Computed values

FeAlF6 (R-3, No. 148), temperature: 300; Boltzmann equation in the hybrid HSE06; avg. phonon linewidth/frequency (300 K, BTE, HSE06): 2.20 %; relative coherence contribution to the lattice thermal conductivity at 300 K (BTE, HSE06): 7.00 %
TiVC2 (R-3m, No. 166); DFT-PBEsol; mean atomic volume: 9 A^3/atom